Simulation summary

r²SCAN with half a core hole run on amorphous InGaZnO₄, O atom (neighbours Ga at 1.82 Å (which has 4 O), Ga at 1.84 Å (5 O), Zn at 2.10 Å (4 O)), quenched structure 2, no defects, broadening of 1 eV, energy axis shifted so the ZnO peak matches experiment (remark: not checked against measurements; a learned potential made the glass) finished: peak cross-section of the O K-edge absorption (1st of 3 peaks) = 1.36 Mb, peak cross-section of the O K-edge absorption (2nd of 3 peaks) = 0.90 Mb, peak cross-section of the O K-edge absorption (3rd of 3 peaks) = 0.88 Mb
r²SCAN with half a core hole run on amorphous indium gallium zinc oxide with an atomic ratio of In:Ga:Zn = 2:1:1, O atom (neighbours Zn at 1.90 Å (which has 4 O), In at 2.09 Å (6 O), In at 2.15 Å (7 O)), quenched structure 2, no defects, broadening of 1 eV, energy axis shifted so the ZnO peak matches experiment (remark: not checked against measurements; a learned potential made the glass) finished: peak cross-section of the O K-edge absorption (1st of 4 peaks) = 0.78 Mb, peak cross-section of the O K-edge absorption (2nd of 4 peaks) = 1.15 Mb, peak cross-section of the O K-edge absorption (3rd of 4 peaks) = 0.45 Mb, peak cross-section of the O K-edge absorption (4th of 4 peaks) = 0.40 Mb
LAK with a full core hole on r²SCAN geometries run on indium zinc oxide (amorphous, 1 In per 1 Zn), O atom (neighbours Zn at 2.01 Å (which has 4 O), In at 2.07 Å (4 O), In at 2.20 Å (6 O); 2.69 Å from the defect) at an O vacancy (charge +2; the missing O was bonded to 2 In and 2 Zn; nearest metals Zn at 2.1 Å, In at 2.3 Å, In at 2.5 Å, Zn at 3.0 Å and Zn at 3.1 Å), 1 eV broadening applied, energy calibrant: measured ZnO peak (remark: not checked against measurements; a learned potential made the glass) finished: peak cross-section of the O K-edge absorption (1st of 3 peaks) = 0.89 Mb, peak cross-section of the O K-edge absorption (2nd of 3 peaks) = 0.75 Mb, peak cross-section of the O K-edge absorption (3rd of 3 peaks) = 0.36 Mb
LAK with a full core hole on r²SCAN geometries run on amorphous indium gallium zinc oxide with an atomic ratio of In:Ga:Zn = 1:2:1, O atom (of a hydroxyl; neighbours Ga at 1.85 Å (which has 4 O), In at 2.11 Å (6 O); H at 1.003 Å; 1.0 Å from the defect) at interstitial H (charge +1; as a hydroxyl; nearest metals Ga at 2.5 Å, Ga at 2.5 Å, In at 2.6 Å, Ga at 2.9 Å and Ga at 3.3 Å), 1 eV broadening applied, energy calibrant: measured ZnO peak (remark: not checked against measurements; a learned potential made the glass) finished: peak cross-section of the O K-edge absorption (1st of 3 peaks) = 0.69 Mb, peak cross-section of the O K-edge absorption (2nd of 3 peaks) = 1.84 Mb, peak cross-section of the O K-edge absorption (3rd of 3 peaks) = 0.48 Mb
r²SCAN with half a core hole run on amorphous indium gallium zinc oxide with an atomic ratio of In:Ga:Zn = 4:2:3, O atom (neighbours Zn at 1.87 Å (which has 4 O), In at 2.06 Å (5 O), In at 2.08 Å (6 O)), quenched structure 2, no defects, broadening of 1 eV, energy axis shifted so the ZnO peak matches experiment (remark: not checked against measurements; a learned potential made the glass) finished: peak cross-section of the O K-edge absorption (1st of 4 peaks) = 0.84 Mb, peak cross-section of the O K-edge absorption (2nd of 4 peaks) = 0.88 Mb, peak cross-section of the O K-edge absorption (3rd of 4 peaks) = 0.94 Mb, peak cross-section of the O K-edge absorption (4th of 4 peaks) = 0.56 Mb
r²SCAN with a full core hole run on amorphous indium gallium zinc oxide with an atomic ratio of In:Ga:Zn = 10:1:1, O atom (neighbours Ga at 2.05 Å (which has 6 O), In at 2.13 Å (6 O), In at 2.15 Å (5 O), In at 2.19 Å (6 O)), quenched structure 3, no defects, broadening of 1 eV, energy axis shifted so the ZnO peak matches experiment (remark: not checked against measurements; a learned potential made the glass) finished: peak cross-section of the O K-edge absorption (1st of 3 peaks) = 1.02 Mb, peak cross-section of the O K-edge absorption (2nd of 3 peaks) = 0.77 Mb, peak cross-section of the O K-edge absorption (3rd of 3 peaks) = 0.80 Mb
r²SCAN with half a core hole run on indium gallium oxide (amorphous, 3 In per 1 Ga), O atom (neighbours Ga at 1.82 Å (which has 4 O), In at 2.13 Å (6 O), In at 2.28 Å (6 O)), quenched structure 3, no defects, broadening of 1 eV, energy axis shifted so the ZnO peak matches experiment (remark: not checked against measurements; a learned potential made the glass) finished: peak cross-section of the O K-edge absorption (1st of 2 peaks) = 0.99 Mb, peak cross-section of the O K-edge absorption (2nd of 2 peaks) = 1.02 Mb
r²SCAN with half a core hole run on indium zinc oxide (amorphous, 1 In per 3 Zn), O atom (neighbours Zn at 1.92 Å (which has 4 O), In at 2.23 Å (6 O), In at 2.24 Å (5 O), In at 2.38 Å (6 O)), quenched structure 2, no defects, broadening of 1 eV, energy axis shifted so the ZnO peak matches experiment (remark: not checked against measurements; a learned potential made the glass) finished: peak cross-section of the O K-edge absorption (1st of 2 peaks) = 1.14 Mb, peak cross-section of the O K-edge absorption (2nd of 2 peaks) = 1.03 Mb
r²SCAN with half a core hole run on amorphous indium gallium zinc oxide with an atomic ratio of In:Ga:Zn = 5:1:3, O atom (neighbours Zn at 1.97 Å (which has 4 O), In at 2.11 Å (5 O), In at 2.16 Å (6 O), In at 2.52 Å (6 O)), quenched structure 1, no defects, broadening of 1 eV, energy axis shifted so the ZnO peak matches experiment (remark: not checked against measurements; a learned potential made the glass) finished: peak cross-section of the O K-edge absorption (1st of 4 peaks) = 0.85 Mb, peak cross-section of the O K-edge absorption (2nd of 4 peaks) = 1.13 Mb, peak cross-section of the O K-edge absorption (3rd of 4 peaks) = 0.69 Mb, peak cross-section of the O K-edge absorption (4th of 4 peaks) = 0.48 Mb
r²SCAN with a full core hole run on amorphous In-Ga-Zn oxide (In:Ga:Zn = 3:1:2), O atom (neighbours In at 2.03 Å (which has 5 O), In at 2.05 Å (6 O), In at 2.08 Å (6 O)), defect-free, quenched sample 3, 1 eV broadening, energy scale calibrated to ZnO's measured peak (remark: not checked against measurements; a learned potential made the glass) finished: peak cross-section of the O K-edge absorption (1st of 3 peaks) = 1.11 Mb, peak cross-section of the O K-edge absorption (2nd of 3 peaks) = 0.70 Mb, peak cross-section of the O K-edge absorption (3rd of 3 peaks) = 0.37 Mb
LAK with a full core hole on r²SCAN geometries run on amorphous In-Ga-Zn oxide (In:Ga:Zn = 3:1:1), O atom (neighbours In at 2.14 Å (which has 6 O), In at 2.18 Å (5 O), In at 2.18 Å (6 O), In at 2.21 Å (5 O)), defect-free, quenched sample 1, 1 eV broadening, energy scale calibrated to ZnO's measured peak (remark: not checked against measurements; a learned potential made the glass) finished: peak cross-section of the O K-edge absorption (1st of 3 peaks) = 1.01 Mb, peak cross-section of the O K-edge absorption (2nd of 3 peaks) = 0.70 Mb, peak cross-section of the O K-edge absorption (3rd of 3 peaks) = 0.36 Mb
r²SCAN with a full core hole run on amorphous indium gallium zinc oxide with an atomic ratio of In:Ga:Zn = 5:1:6, O atom (of a hydroxyl; neighbours Zn at 2.01 Å (which has 4 O), In at 2.17 Å (5 O), Zn at 2.32 Å (5 O); H at 0.990 Å; 0.99 Å from the defect) at interstitial H (charge +1; as a hydroxyl; nearest metals Zn at 2.4 Å, Zn at 2.4 Å, In at 2.5 Å, Zn at 2.8 Å and In at 2.9 Å), 1 eV broadening applied, energy calibrant: measured ZnO peak (remark: not checked against measurements; a learned potential made the glass) finished: peak cross-section of the O K-edge absorption (1st of 3 peaks) = 1.10 Mb, peak cross-section of the O K-edge absorption (2nd of 3 peaks) = 1.04 Mb, peak cross-section of the O K-edge absorption (3rd of 3 peaks) = 0.43 Mb
r²SCAN with half a core hole run on amorphous indium gallium zinc oxide with an atomic ratio of In:Ga:Zn = 1:3:6, O atom (neighbours Zn at 1.90 Å (which has 4 O), Zn at 1.92 Å (4 O), Zn at 2.14 Å (4 O), In at 2.15 Å (5 O)), quenched structure 4, no defects, broadening of 1 eV, energy axis shifted so the ZnO peak matches experiment (remark: not checked against measurements; a learned potential made the glass) finished: peak cross-section of the O K-edge absorption (1st of 3 peaks) = 1.01 Mb, peak cross-section of the O K-edge absorption (2nd of 3 peaks) = 1.30 Mb, peak cross-section of the O K-edge absorption (3rd of 3 peaks) = 0.48 Mb
LAK with a full core hole on r²SCAN geometries run on amorphous Ga₂O₃, O atom (neighbours Ga at 1.82 Å (which has 5 O), Ga at 1.84 Å (4 O), Ga at 1.89 Å (4 O); 3.07 Å from the defect) at an O vacancy (charge +2; the missing O was bonded to 3 Ga; nearest metals Ga at 2.2 Å, Ga at 2.4 Å, Ga at 2.7 Å, Ga at 3.4 Å and Ga at 3.5 Å), 1 eV broadening applied, energy calibrant: measured ZnO peak (remark: not checked against measurements; a learned potential made the glass) finished: peak cross-section of the O K-edge absorption (1st of 2 peaks) = 1.08 Mb, peak cross-section of the O K-edge absorption (2nd of 2 peaks) = 1.05 Mb
LAK with a full core hole on r²SCAN geometries run on amorphous In₂O₃, O atom (neighbours In at 2.06 Å (which has 5 O), In at 2.15 Å (6 O), In at 2.17 Å (5 O)), quenched structure 4, no defects, broadening of 1 eV, energy axis shifted so the ZnO peak matches experiment (remark: not checked against measurements; a learned potential made the glass) finished: peak cross-section of the O K-edge absorption (1st of 3 peaks) = 0.70 Mb, peak cross-section of the O K-edge absorption (2nd of 3 peaks) = 0.78 Mb, peak cross-section of the O K-edge absorption (3rd of 3 peaks) = 0.47 Mb